First-principles data

- aqueous cleavage of the Si-O bond of Si(OH)2-O in the ring Si(OH)2O(SiH2O)4 (a cluster model of SiO2) by water, neat H₂O, associative path, 3 added explicit H₂O: ωB97M-V/SMD//B3LYP-D4 (remark: this method missed its lab check) relative electronic energy of intermediate 3 (adduct, separated reactants as zero) 10.6 kJ mol⁻¹, electronic energy ΔE of transition state 4 (Si–O bond rupture) referenced to the free reactants 13.8 kJ mol⁻¹, E<sub>elec</sub>(PC) rel. to isolated reactants -35.5 kJ mol⁻¹
- a free-standing (112) film of 8 cation layers cut from tetragonal (P42/nmc) Hf0.5Zr0.5O2, indexed on a 3.6 × 3.6 × 5.2 Å cell, Hf and Zr in alternate planes, in-plane lattice relaxed, with areas as cut, bare: r2SCAN+rVV10 (remark: not checked against measurements; the film left that phase as it relaxed, and what it became depends on the search) slab energy in excess of the bulk crystal divided by the total area of both surfaces 1.758 J m⁻², energy above the bulk monoclinic (P21/c) polymorph 597.9 meV per cation, magnitude of the vacuum potential step across the slab 0.00 eV
- Li on Ta's site in amorphous Ta50Si20N30, mean over sites: RPBE on r2SCAN geometries (remark: not checked against measurements; a learned potential made the glass; some hops end in hardly any well; only 2 sites gave a value; sites were chosen for an easy hop of the host's atom) migration barrier into a neighboring Ta vacancy 0.26 eV, vacancy-hop activation energy relative to Ta self-diffusion (migration barrier difference minus binding energy) -1.39 eV
- Si(001) under nitrided SiO<sub>2</sub>, Si dangling bond (backed by three Si, a model of the Pb1 centre) with added H near the interface, 0.6 Å from interface 2 on the Si side: HSE06 (remark: one site in one model; a lower structure may be missing; this method missed its lab check) defect binding energy (positive if binding is favorable) relative to H_i placed 8.6 Å inside the Si, with the Fermi energy at the VBM of Si 2.11 eV, H binding energy referenced to an interstitial site 8.6 Å inside the Si (Fermi level at the center of the Si bandgap, positive if favorable) 2.67 eV, binding energy relative to interstitial H at a depth of 8.6 Å in the Si (positive if bound) with the Fermi level at the Si conduction band minimum 2.32 eV
- NH<sub>2</sub>/NH-terminated amorphous Si<sub>3</sub>N<sub>4</sub> (4.3 NH<sub>2</sub>/nm², 4.3 NH/nm²), tricarbonyl(trimethylenemethane)ruthenium adsorbed on a full inhibitor layer of methanesulfonic acid (bound by MeSO3H + NH2* → CH3SO3* + NH3; 3.4 per nm²), less one molecule per cell,, 1.16 nm² of surface per supercell: transition-state theory on HSE06-D3(BJ)//r2SCAN+rVV10 (remark: not checked against measurements; one patch of a glass that a learned potential made; the slab has a lower form; with estimated vibrations) Arrhenius activation energy of molecular desorption at 250 °C 0.60 eV, log10 of the molecular desorption rate constant in s⁻¹ at 150 °C 10.4, log10 of the molecular desorption rate constant in s⁻¹ at 250 °C 11.8, log10 of the molecular desorption rate constant in s⁻¹ at 350 °C 12.7
- decomposition of adsorbed hexafluoroacetylacetonate to adsorbed CF<sub>3</sub>C(O)CC(CF<sub>3</sub>)O and adsorbed H on Rh(111), hfac: hexafluoroacetylacetonate: rev-vdW-DF2 (remark: this method missed its lab check) forward barrier E<sub>a</sub>,fwd, referenced to the adsorbed reactant 0.84 eV
- O-precovered Ru(0001) (0.25 ML, hcp sites, 2×2), I atom (bonded to 3 Ru of the surface; one of 3 alike) of reacted SiI4 (split into ISi (on O and Ru) and 3 × I (on Ru)), 0.99 nm⁻² coverage: RPBE ΔSCF on r2SCAN+rVV10 geometries (remark: not checked against measurements; other products may be lower) I 3d5/2 core-level shift (CLS) from I bound to Si in gas-phase SiI<sub>4</sub> after conversion to the vacuum scale by adding the adsorbate-free surface's work function -1.64 eV
- surface decomposition of SiH<sub>2</sub>F<sub>2</sub>* to SiHF<sub>2</sub>* + H* on the Si termination of tetragonal-phase WSi<sub>2</sub>(112): optB88-vdW//rev-vdW-DF2 (remark: not checked against measurements) reaction energy at infinite separation of the adsorbed species -1.09 eV
- elementary step NH<sub>2</sub>* + * → NH* + H* on C54-TiSi<sub>2</sub>(111) with Si termination: rev-vdW-DF2 nitrogen-hydrogen distance in the activated complex (bond being broken) 1.47 Å, ν‡ (magnitude of the imaginary frequency, fixed slab) 1343 cm-1, Bader charge on the adsorbate in the transition state (net) -1.26 e, zero-point vibrational energy correction to the forward reaction barrier -0.20 eV
- perovskite (SrTiO<sub>3</sub>)_4 containing 1 substitutional Hf at Ti positions, (111) film at 0% biaxial strain, space group P1, pseudocubic axes a ≤ b ≤ c, single domain at 0 K and fixed strain: r2SCAN+rVV10 with PBEsol's Born charges and ε∞ (remark: this method missed its lab check; for one orientation of the dopants; the cell is polar, so this may be a frozen ferroelectric's response; omits the quantum motion that keeps real SrTiO3 non-polar) lowest principal static k-value 50.4, intermediate principal static dielectric constant 124, largest principal static dielectric constant 183
- polar o-Hf<sub>0.5</sub>Zr<sub>0.5</sub>O<sub>2</sub> with 3.12% of the cations replaced by Ba and 1.56% of the O sites left vacant as compensation, unstressed, disorder represented by a single Zr<sub>16</sub>Hf<sub>15</sub>BaO<sub>63</sub> quasirandom cell: LDA (remark: not checked against measurements) average high-frequency dielectric constant ε<sub>∞</sub> 5.31
- bare α-quartz SiO2(0001), closed by siloxane bridges, band of the antisymmetric C-H stretch of CH2 bonded to C and N (mixed with the antisymmetric C-H stretch of CH3 bonded to N; the lower in wavenumber of 2 such; one mode per cell) at the reacting site after the step Hf(NEtMe)4 → Hf(NEtMe)3* + NEtMe*, computational cell 1.4 nm² in area: r2SCAN+rVV10 (remark: such values missed their lab check in r2SCAN+rVV10; the product may have lower forms) harm. freq. 2984 cm-1, Morse-estimated fundamental ν<sub>01</sub> 2850 cm-1, ω<sub>harm</sub> (D in place of H) 2210 cm-1
- Ir(111)-(2×2)-O (θ = 1/4, fcc sites), surface O atom (bonded to 3 Ir, and to Si of the adsorbate; 0.1 Å above the adsorbate-free surface's top heavy atom) beside intact adsorbed SiHCl3, 0.98 nm⁻² coverage: RPBE ΔSCF on r2SCAN+rVV10 geometries (remark: its lab check passed, but had no case like this; partly dissociated, with a bond stretched by over 18%; at best metastable, as a reacted form is lower) oxygen 1s electron binding energy below the Fermi level after calibration against a single experimental peak 530.66 eV
- AlN (aluminum nitride), P on the Al site, charge +1, spin 1/2, about Cs symmetry, nucleus: N with 1 P at 1.75 Å and 3 Al at 1.93 to 1.98 Å, 1.75 Å from the atom with the most spin, mean of 2 alike: HSE06 (remark: this charge is never the stable one) ¹⁴N isotropic hyperfine coupling constant 55.8 MHz, dipolar hyperfine coupling T of ¹⁴N (A∥ = A<sub>iso</sub> + 2T) 4.49 MHz, e²Qq/h (¹⁴N) 2.24 MHz, electric field gradient asymmetry parameter 0.24, local spin population from Voronoi analysis 0.110 electrons, site-projected net spin of s character (PAW sphere) 0.018 electrons
- gas-phase reaction Ti(NHMe)4 → TiH(NHMe)3 + HN=CH2: PBE0-D3(BJ) (remark: not checked against measurements) ΔH_298K for the reaction 213.5 kJ mol⁻¹, ΔS<sub>rxn</sub> at 298 K and 1 bar 159 J/(mol K)
- gas-phase reaction Ge(OEt)4 + H2S → Ge(OEt)3(SH) + EtOH: transition-state theory on r2SCAN-D4//PBE0-D3(BJ) (remark: not checked against measurements; the barrier from the reactants' complex may be much higher) log10(k′/s⁻¹), with k′ the pseudo-first-order rate constant at 100 Pa co-reactant and 200 °C -4.4, log10(k′/s⁻¹), with k′ the pseudo-first-order rate constant at 100 Pa co-reactant and 300 °C -3.2, log10(k′/s⁻¹), with k′ the pseudo-first-order rate constant at 100 Pa co-reactant and 400 °C -2.4
- antiparallel bilayer of BN with its upper layer shifted 1/6 of the cell's long diagonal from Ab Ac stacking, sites lettered from the bottom, anions in capitals, Ab Ba is at 1/3: r2SCAN+rVV10 (remark: not checked against measurements) energy relative to Ab Ba stacking 13.46 meV per unit cell, spacing of the atomic planes bounding the van der Waals gap 3.427 Å
- an intermediate of the gas-phase ligand exchange In(CH3)3 + BH3 → InH(CH3)2 + BH2CH3, singlet, with both the old and the new bonds: ωB97X-D3(BJ) S<sub>rel</sub> (298 K, 1 bar, separated reactants as zero) -148.7 J/(mol K), r(In–B) for the extra bond linking the two reactants 2.45 Å, Mayer bond order of the extra indium–boron bond connecting the two reactant fragments 0.25, sum of Hirshfeld charges on the atoms of the first reactant 0.31 e
- (100) surface of Si<sub>0.5</sub>Ge<sub>0.5</sub> in the 2×1 reconstruction with one H at each end of every dimer, etch step (*Ge)2(*GeH)SiF + HF(g) → (*Ge)(*GeH)SiF2 + *GeH (HF breaking the Si-Ge back bond), site: Si, initial bonds: F 1.61 Å, Ge 2.38 Å, Ge 2.39 Å, Ge 2.45 Å, bond broken: 2.39 Å, cell area: 1.22 nm²: rev-vdW-DF2//r2SCAN+rVV10 (remark: not checked against measurements; one random arrangement of the alloy) E<sub>ads</sub> = E(surface + reactant) − E(surface) − E(reactant) -0.34 eV, ΔE<sub>rxn</sub> from isolated reactants to product -0.71 eV
- amorphous form of InGaZnO<sub>4</sub>, O atom (bonded to 2 Ga and 2 Zn; 3.97 Å from the defect) at interstitial H (charge -1; as a hydroxyl; nearest metals Zn at 2.5 Å, Ga at 2.6 Å, Ga at 2.6 Å, Zn at 2.7 Å and In at 3.0 Å): r2SCAN (remark: such values missed their lab check; a learned potential made the glass; it may ionize in a larger cell; metals trap two of the electrons, and in HSE06 such forms are almost never as stable as charge +1; includes a lasting rearrangement of the glass) oxygen-17 quadrupolar coupling C_Q -2.58 MHz, quadrupolar asymmetry parameter η<sub>Q</sub> 0.49
- gaseous Zr(MeCp)Me, name: methyl(methylcyclopentadienyl)zirconium: PBE0-D3(BJ)//ωB97X-D3(BJ) (remark: not checked against measurements) vertical ionization energy 5.82 eV, first adiabatic ionization energy 5.62 eV, EA (vertical) 0.43 eV
- Pca2_1 HfO<sub>2</sub>:(La,Gd) with 6.25% La and 6.25% Gd on the cation sublattice and 3.12% charge-compensating V_O on the O sublattice, unstressed, disorder represented by a single Hf<sub>28</sub>La<sub>2</sub>Gd<sub>2</sub>O<sub>62</sub> quasirandom cell: HSE06 on r2SCAN+rVV10 geometries (remark: not checked against measurements; 4f levels left out) calculated electronic band gap (counting any defect levels) 5.44 eV
- Si-terminated fluorite CoSi2(111) with a flat, clean surface, (Co) subsurface layer 0.77 Å below the top layer as cut, p(1×1) cell: r2SCAN first interlayer spacing relaxation (negative if contracted) -15.1 %
- bond-breaking step that turns adsorbed CH<sub>3</sub>NC into adsorbed CH<sub>2</sub>NC plus hydrogen adatom on Co/Si-terminated CoSi(100): harmonic transition-state theory on RPBE//rev-vdW-DF2 base-10 logarithm of the forward reaction rate constant in s⁻¹ at 200 °C -2.8, base-10 logarithm of the forward reaction rate constant in s⁻¹ at 300 °C -0.4, base-10 logarithm of the forward reaction rate constant in s⁻¹ at 400 °C 1.3, log10 of the reverse rate constant in s⁻¹ at 300 °C, per site at unit coverages 9.0
- aqueous cleavage of the Si-O bond of Si(CH=CH2)(OH)2-OSiH3 (a cluster model of a low-k film or a silane's monolayer) by water (helped by H3PO4), 3 additional explicit H₂O, etchant at 1 mol L⁻¹, associative reaction path: ωB97M-V/SMD//B3LYP-D4 (remark: this method missed its lab check) E<sub>elec</sub>(PC) rel. to isolated reactants -27.0 kJ mol⁻¹
- m-hafnium oxide, La on the Hf site, charge 0, spin 1/2, about C1 symmetry, nucleus: La with 7 O at 2.24 to 2.44 Å, part of the defect, 2.36 Å from the atom with the most spin: HSE06 (remark: the isotropic part lacks core polarization) isotropic HFCC for lanthanum-139 129 MHz, ¹³⁹La dipolar hyperfine term A<sub>dip</sub> (A∥ = A<sub>iso</sub> + 2A_dip) 40.8 MHz
- atom of aluminum in place of silicon at the coincidence boundary between (0001)-oriented titanium and the Si-terminated (111) face of CoSi<sub>2</sub>, solute coverage 1 atom per 0.86 nm², 7:12 coincidence cell, 10.9° rotation, Ti strained -2.2% and -2.2%: PBEsol (remark: the same calculation in r2SCAN missed its lab check; an idealized interface, with no sites tried inside the Ti; the partner has distorted; the fracture surfaces are metastable; the interface was relaxed in a higher electronic state; the conductor would break within itself first) Rice-Wang change in work of separation per solute atom, solute on the CoSi<sub>2</sub> fracture surface (negative if embrittling) 0.28 eV
- O vacancy in TaN(001)/a-HfO<sub>2</sub>/TaN(001), N = 8.0×10¹³ cm⁻², a-HfO<sub>2</sub> site coordinated to 4 Hf, 5.7 Å from the electrode's outermost plane at interface 2: HSE06 (remark: one site in one model) defect charge q for the Fermi level at that of the electrode 0.00 e, change in the electrode's Bader electron count caused by the defect 0.00, minimum Hf-Hf distance across the vacant site 3.20 Å
- oxygen interstitial (O_i) in a-In-Ga-Zn-O with In:Ga:Zn = 2:1:1, at a site where it rests at charge 0 as a peroxide ion, with O bonded to In at 2.25 Å, In at 2.27 Å, In at 2.28 Å, and O bonded to In at 2.15 Å, In at 2.59 Å, Fermi level at the conduction band minimum, against ½O2: HSE06 (relaxed in HSE06) (remark: a learned potential made the glass; not checked against measurements, and a related check on crystals missed; one site in one model) defect formation energy E^f[X^q] for q = 0 1.09 eV
- gaseous Ru(PH3)⁻, doublet, anion of: (phosphine)ruthenium: ωB97X-D3(BJ) (remark: a ground state's spin is unsure) q<sub>Hirshfeld</sub>(Ru) -0.72 e, net Hirshfeld charge of the phosphine fragment -0.28 e, integrated spin density on the Ru atom (Hirshfeld partitioning) 0.99, Hirshfeld spin population of the coordinated phosphine 0.01
- rutile cell of 8 TiO<sub>2</sub> formula units in which zirconium replaces 2 of the titanium atoms, one quasi-random cell, stress-free, space group P1, the ideal rutile cell's axes a ≤ b, single domain at 0 K and fixed strain: r2SCAN+rVV10 with PBEsol's Born charges and ε∞ (remark: this method missed its lab check; the cell is polar, so this may be a frozen ferroelectric's response; undoped rutile TiO2 comes out much too soft) average total (electronic + ionic) dielectric constant 118, static dielectric constant along a 112, b-axis static dielectric constant 140, static relative permittivity along the c axis 101
- perovskite SrTiO3, (110) film clamped to the lattice of SrNbO3, space group Cc: r2SCAN+rVV10 (remark: not checked against measurements) effective number of neighbours coordinating titanium 5.4, largest deviation of Ti from its ideal lattice site 0.18 Å, largest deviation of O from its ideal lattice site 0.14 Å